Simulation summary

* Ba(AsF₆)₂ [#1], Ge at the As position (Ge_As), 1a site at (0.9, 0.67, 0.74): r2SCAN+rVV10 with HSE06 band edges (remark: further charges may be stable) (+/0) donor level above the valence band 0.69 eV
* rock-salt CdO, Li at the Cd position (Li_Cd): r2SCAN with HSE06 band edges (remark: further charges may be stable) (+/-) transition level above the valence band 0.11 eV
* low-pressure Mg₃BN₃, O at the N position (O_N), Wyckoff 2c, x = 1/3, y = 2/3, z = 0.25: r2SCAN with HSE06 band edges (+/0) donor level above the valence band 2.46 eV
* Bi₂TeS₂ [#160], Sn at the Bi position (Sn_Bi), 3a site at (0, 0, 0.21): HSE06 (+/-) transition level above the valence band 0.75 eV, (+/-) transition level below the conduction band 0.41 eV
* normal spinel MgAl₂O₄, vanadium at the Mg position: r2SCAN with HSE06 band edges (3+/2+) triple donor level above the valence band 1.86 eV, (3+/2+) triple donor level below the conduction band 5.32 eV, (2+/+) double donor level above the valence band 2.50 eV, (2+/+) double donor level below the conduction band 4.67 eV, (+/0) donor level above the valence band 5.28 eV, (+/0) donor level below the conduction band 1.89 eV
* bismuth tantalum oxide (Bi₇Ta₃O₁₈) [#1], O interstitial (Oᵢ): r2SCAN with HSE06 band edges (remark: further charges may be stable) (-/2-) double acceptor level above the valence band 0.88 eV, (-/2-) double acceptor level below the conduction band 2.78 eV
* Ga₇BN₈ [#8], N interstitial (Nᵢ): r2SCAN with HSE06 band edges (remark: further charges may be stable) (3+/2+) triple donor level above the valence band 0.32 eV
* Bi₂Si₂O₇ [#12], vanadium at the Bi position: r2SCAN with HSE06 band edges (2+/+) double donor level above the valence band 0.84 eV, (2+/+) double donor level below the conduction band 2.64 eV, (+/0) donor level above the valence band 1.57 eV, (+/0) donor level below the conduction band 1.92 eV, (0/-) acceptor level above the valence band 2.69 eV, (0/-) acceptor level below the conduction band 0.79 eV
* La₃Au₃Bi₄ intermetallic [#220], O at the Bi position (O_Bi): HSE06 (2-/3-) triple acceptor level above the valence band 0.75 eV, (2-/3-) triple acceptor level below the conduction band 0.03 eV
* B1 PbTe, interstitial H atom (Hᵢ): HSE06 (+/-) transition level above the valence band 0.78 eV, (+/-) transition level below the conduction band 0.36 eV
* indium niobium oxide (InNbO₄) [#12], missing O atom (v_O), Wyckoff position 4i (0.13, 0, 0.99): HSE06 (-/2-) double acceptor level above the valence band 4.46 eV, (-/2-) double acceptor level below the conduction band 0.59 eV
* copper cadmium gallium sulfide (CuCdGaS₃) [#8], Cu on the Cd site (Cu_Cd): HSE06 (0/-) acceptor level above the valence band 0.20 eV, (0/-) acceptor level below the conduction band 1.21 eV